With transition-state theory on r2SCAN+rVV10, we obtain for the etch step (*Si)2(*SiH)CF + HF(g) → (*Si)2CHF + *SiHF (HF breaking the C-Si dimer bond; C in place of the reacting Si atom) on (2×1)-reconstructed Si(100) surface with each dimer atom capped by a single H (1.18 nm² cell) (remark: this method missed its lab check on barriers) a log base 10 of the per-second reaction rate constant of the adsorbed species at 25 °C of -15.5, a log base 10 of the per-second reaction rate constant of the adsorbed species at 250 °C of -3.3 and a log base 10 of the per-second reaction rate constant of the adsorbed species at 600 °C of 3.2.

With LAK ΔSCF on r2SCAN geometries, we obtain for an O atom (of a hydroxyl; neighbours Ga at 2.00 Å (which has 5 O), In at 2.22 Å (6 O), In at 2.32 Å (5 O); H at 0.991 Å; 0.99 Å from the defect) at interstitial H (charge +1; as a hydroxyl; nearest metals Ga at 2.5 Å, Ga at 2.6 Å, In at 2.8 Å, Ga at 2.8 Å and In at 2.9 Å) in a-In-Ga-O (cation ratio In:Ga = 1:5) (remark: a learned potential made the glass; without the cell's charged background, about 0.2 eV higher per unit of positive charge) a core-electron binding energy shift ΔCEBE of O 1s from the O mean in the defect-free film of 1.12 eV.

With rev-vdW-DF2, we obtain for the band of the rock of NH2 bonded to Si (mixed with the antisymmetric Si-N stretch of NH bonded to two Si; 2 modes per cell) at the reacting site before the step N-H* + SiH3(NiPr2) → N-SiH3* + HNiPr2 on β-Si$_3$N$_4$(0001) (NH$_2$: 6.0 nm⁻², NH: 6.0 nm⁻²) (1.5 nm² cell) (remark: such values missed their lab check in r2SCAN+rVV10; less sure, as it couples to atoms that were held) an ω$_{harm}$ (intensity-weighted mean) of 872 cm⁻¹.

With rev-vdW-DF2, we obtain for CH$_2$CCH$_2$ on the Ni-terminated (100) surface of δ-Ni$_2$Si (axes b < a < c) bearing 8.6 SiCl species per nm² (1.05 nm² cell) (remark: this method missed its lab check on clean surfaces; the layer has a lower arrangement that the search missed; it binds differently on the clean surface) an E$_{ads}$ − E$_{ads}$(clean surface), positive if weaker of 1.52 eV.

Calculations on α-Ga2O3 (R-3c) with Sn on 6.25% of the Ga sites (2.6×10²¹ cm⁻³) (periodic array of neutral dopants, at the undoped r2SCAN lattice) with r2SCAN meta-GGA (remark: the same calculation in HSE06 missed its lab check) yield a relative SOC correction to m$_{opt}$ for the undoped host with rigid bands at the same electron concentration n of 0.0 %.

Calculations on the point defect $\mathrm{Sb_{Si}}$ in sinoite (disilicon dinitride oxide) (net spin 1 μB at charge 0 and 0 μB at charge -1) with DD-r2SCAN yield a mass-weighted lattice relaxation ΔQ between the 0 and -1 charge states of 3.16 amu^½ Å and a ΔR$_{max}$ between charge states 0 and -1 of 0.31 Å.

With optB86b-vdW, we obtain for a stack of two identically oriented MoS$_2$ monolayers gliding from the AbA BcB to the AbA CaC arrangement (under a vertical pressure of 4 GPa, sites lettered from the bottom, anions in capitals) (remark: not checked against measurements; this method probably binds layers somewhat too strongly) a barrier to relative in-plane translation of the layers of 38.54 meV per unit cell and a sliding energy barrier per unit area of 4.454 meV/Å².

Calculations on the gas-phase dissociation TiCl4(py) → TiCl3(py) + Cl (py: pyridine) with r2SCAN-D4//ωB97X-D3(BJ) (remark: not checked against measurements) yield a bond dissociation energy at 0 K of 3.44 eV.

Calculations on the aqueous conversion of [Bi(C2H6NO)(C2H8NO)(H2O)4]³⁺ (distorted pentagonal bipyramidal, singlet, ligand bound by 1 alcohol O, 1 alcohol OH and 1 amine N, protonated at amine N and coordinated alcohol O) to [Bi(C2H7NO)2(H2O)5]³⁺ (pentagonal bipyramidal, singlet, ligand bound by 1 alcohol O and 1 amine N, protonated at alcohol O and amine N) (balanced by liquid water; ligand, in any protonation state: ethanolamine) with LC-ωPBE-D3(BJ)/SMD//B3LYP-D4 with no outer waters (remark: not checked against measurements) yield a standard Gibbs energy difference (products − reactants) at 25 °C of 33.1 kJ/mol.

Calculations on Zn-doped rock-salt CaO (4 Zn replacing Ca in 16 formula units) (one quasi-random cell, stress-free, space group P1, pseudocubic axes a ≤ b ≤ c) with PBEsol on r2SCAN+rVV10 geometries (remark: not checked against measurements; functionals give different space groups) yield an avg. O Born effective charge (BEC, aa component) of -2.39 e, a mean Born charge of oxygen in the b direction of -2.39 e and a mean Z*$_{cc}$(O) of -2.36 e.

Calculations on germanium replacing gallium at the arsenic core of the Lomer edge dislocation in GaAs (gallium arsenide) in F$\bar{4}$3m (Burgers vector 1/2⟨110⟩, line along ⟨110⟩, glide plane (001), core structure: 5/7 ring, one defect per 16.0 Å of line) with HSE06 on r2SCAN geometries (remark: not checked against measurements; the crystal between the cell's cores is strongly sheared) yield a thermodynamically stable defect charge state at the core, E$_F$ at 47% of the band gap above the VBM of 1 e and a most stable charge state in the bulk with the Fermi level 47% of the way up the gap of 1 e.

Calculations on the reaction Co(acac)3(g) + 2 SiH3CH3(g) → CoSi2(s) + 11/5 CH2CCCCH2(g) + 6 CO(g) + 121/10 H2(g) (acac: acetylacetonate) with rev-vdW-DF2 (remark: this method missed its lab check, putting depositions too far uphill) yield a ΔE$_{elec}$ of reaction of 18.39 eV, a reaction free energy ΔG(T = 200 °C, p$_i$ = 1 bar for each gas) of 4.17 eV, a reaction free energy ΔG(T = 300 °C, p$_i$ = 1 bar for each gas) of 1.76 eV and a reaction free energy ΔG(T = 400 °C, p$_i$ = 1 bar for each gas) of -0.67 eV.